Simulation summary

PBE gives Ce2ZrO6 (space group No. 71) (remark: doubtful) an orientationally averaged effective hole mass (harmonic average) of 1.571 m_e.
PBEsol gives Pb2O3 (dilead trioxide) (space group No. 63) (-2% axial strain in the [100] direction) an orientationally averaged effective hole mass (harmonic average) of 1.199 m_e, an E_strained − E_unstrained of 3.967 meV/atom and an applied uniaxial stress (σ > 0 for tension) of -4.065 GPa.
PBEsol gives MgScGaO4 (space group R3m) (-1.5% biaxial strain in the (0001) plane) (remark: doubtful) an orientationally averaged effective hole mass (harmonic average) of 1.512 m_e.
r²SCAN predicts that Ta2NbVO10 (space group No. 6) has an orientationally averaged effective hole mass (harmonic average) of 2.718 m_e.
rSCAN gives YSc4GaN6 (space group No. 8) an orientationally averaged effective hole mass (harmonic average) of 0.403 m_e.
In experiments on GaP (F-43m), the hole mass is 0.67 m_e (300 K). WC predicts that 3C-gallium monophosphide has an orientationally averaged effective hole mass (harmonic average) of 0.188 m_e.
RPBE gives GaAl2P2As (space group No. 8) an orientationally averaged effective hole mass (harmonic average) of 0.324 m_e.
PBE+D3(BJ) predicts that ordered SnS1.6Se0.4 (space group No. 156) has an orientationally averaged effective hole mass (harmonic average) of 0.575 m_e.
vdW-DF-C09 predicts that ordered Cd0.5Zn0.5Se (space group No. 186) ((0001)-plane biaxial strain: -3%) has an orientationally averaged effective hole mass (harmonic average) of 0.222 m_e.
optB88-vdW gives anatase-type ZrO2 (space group I41/amd) (remark: doubtful) an orientationally averaged effective hole mass (harmonic average) of 1.878 m_e.
PBE predicts that YScO3 (yttrium orthoscandate) (space group No. 167) has an orientationally averaged effective hole mass (harmonic average) of 0.776 m_e.
GLLB-SC gives Zr2S3Se (space group P3m1) an orientationally averaged effective hole mass (harmonic average) of 0.385 m_e.